Computed values

According to vdW-DF-C09, BaHfS3 [R-3c] has an enthalpy of formation of -2.19 eV per atom.
At the DFT (LDA) level, Fr2K2OBr2 [I4/mmm] shows an enthalpy of formation of -1.70 eV per atom.